## SnGe2SiSe8 (P-4)
DFT-HSE06 results
cell volume per atom: 29.3 Å^3/atom

## TaWGe2 (Pm)
HSE03 results
cell volume per atom: 16.5 Å^3/atom

## Pt3Au2 (P-3m1), +1% biaxial strain in the (11-20) plane
EAM (force field) results
cell volume per atom: 16.8 Å^3/atom

## SrNiCuSi (R3m)
PET-OMat-S (machine-learned potential) results
cell volume per atom: 19.2 Å^3/atom